Simulation summary

| Formula | Symmetry | Method | Birefringence δ | Optical refractive index |
|---|---|---|---|---|
| Y2Te4O11 | C2/c, No. 15 | r²SCANh, of the electrons alone, at long wavelengths | 0.269 | 2.045 |
| Dy2Ge2O7 | C2/m | HSE06, of the electrons alone, at long wavelengths | 0.042 | 1.773 |